Computed values

Compound  Space group  System  Theory  Remark  Result
rutile TiO2 supercell (8 formula units) with 2 In substituting for Ti and 2 F for O  -  lowest arrangement found, stress-free, space group Amm2, the ideal rutile cell's axes a ≤ b, single domain at 0 K and fixed strain  PBEsol  the same calculation in r2SCAN+rVV10 missed its lab check; undoped rutile TiO2 comes out much too soft  large-signal permittivity along b over ±1 MV/cm 61.5; polarization change ΔP along b under a field of 1 MV/cm applied in the stiffer sense 5.23 μC/cm2; energy storage density at 1 MV/cm along b, in the stiffer direction 2.54 J/cm³; P_ind along b at 1 MV/cm (softer field polarity) 5.48 μC/cm2; stored energy density at 1 MV/cm along the b axis for the softer field polarity 2.71 J/cm³
gas-phase dissociation c-C4H8 → C4H7 (SMILES [CH]1CCC1) + H  -  parent molecule: cyclobutane  CCSD(T)//ωB97X-D3(BJ)  not checked against measurements  energy required to break the bond at T = 0 K 4.22 eV
pristine W(110)  -  C atom (in C8H23N4Ti; bonded to 3 H and N; one of 6 alike) of reacted Ti(NMe2)4 (split into C8H23N4Ti (on W) and H (on W)), surface coverage 0.88 nm⁻²  r²SCAN on r²SCAN+rVV10 geometries  other products may be lower  ground-state QTAIM charge of C 0.38 e; spread of the C 1s initial-state shifts across like atoms (highest minus lowest) 0.22 eV
cubic MgO (magnesium monoxide)  Fm-3m, #225  (210) surface plane, bulk cleaved between layers separated by 0.94 Å, 15.9 Å slab with Mg and O in each outermost layer, after relaxation in the 1×1 cell, Mg lying 0.09 Å inward of the outermost atom  r2SCAN  -  atomic displacement along the outward surface normal from the bulk-truncated position -0.07 Å; displacement parallel to the surface from the ideal bulk site 0.20 Å; Bader charge 1.67 e; shortest Mg-O interatomic distance 1.935 Å
free-standing GeO2(101) thin film (rutile, P42/mnm, 6 cation layers)  -  bare slab subjected to a biaxial strain of +2%  r²SCAN+rVV10  the same calculation in HSE06 missed its lab check; the k-mesh can miss a band edge  E_vac − E_VBM(bulk) averaged over both surfaces 8.63 eV
tetragonal (P42/nmc) HfO2 with La on 6.25% of the cation sites and Ta on 6.25% of the cation sites  -  clamped to the polar phase's (001) plane at 0% biaxial strain, in its own lowest orientation, one quasi-random Hf28La2Ta2O64 cell  r²SCAN+rVV10  the tetragonal cell is distorted, and is tetragonal only on average  average Bader charge per La atom 2.15 e; average Bader charge per Hf atom 2.73 e; average Bader charge per Ta atom 3.02 e; average Bader charge per O atom -1.36 e
Ni in place of one Si atom 0.4 Å below the Sc-terminated ScSi(010) surface  -  axes c < a < b  rev-vdW-DF2  -  Ni height above the topmost atoms of the clean surface -0.56 Å; distance of Ni from the ideal lattice position 0.17 Å; shortest d(Ni–Si) 2.33 Å; shortest d(Ni–Sc) 2.65 Å; QTAIM charge of Ni -1.56 e; maximum host-atom displacement 0.13 Å
H interstitial near the Si(001) interface with Si3N4  -  2.1 Å deep in the Si from interface 1, bonds to 1 Si at charge +1 vs. 1 Si at charge -1  HSE06  one site in one model; one charge is only metastable; this method missed its lab check  E − Ev of Si for the vertical -1 → 0 transition 1.10 eV; structural relaxation energy after vertical charging, q = -1 to q = 0 0.21 eV; mass-weighted distortion ΔQ (0/-1) 2.0 amu^½ Å